Formula, Symmetry, Method, Remark, ω_max(Γ) [1/cm]
orthorhombic Pr4O4Se3, "Amm2, no. 38", r²SCAN, without LO-TO splitting, 498
monoclinic Ag2Sn3Te4, "C2/m, no. 12", r2SCAN+rVV10, without LO-TO splitting, 137
monoclinic BaMn3(P2O7)2, "P21/c, no. 14", r2SCAN+U, without LO-TO splitting, 1210
tetragonal YB2C2, "P4/mbm, no. 127", r²SCAN, without LO-TO splitting, 1332
D03 Ta3W, "Fm-3m, no. 225", r²SCAN, without LO-TO splitting, 183
tetragonal MgMnGe, "P4/nmm, no. 129", r²SCAN, without LO-TO splitting, 258
rhombohedral BaZr(BO3)2, "R-3c, no. 167", r²SCAN, without LO-TO splitting, 1253
triclinic ZnSnF4, "P1, no. 1", r²SCAN, without LO-TO splitting, 514